ZnSiBi2 (space group P4/mmm, tetragonal) / DFT (r2SCAN) (remark: doubtful: it includes the strain energy of another functional's geometry) / formation energy from the elements: 0.54 eV/atom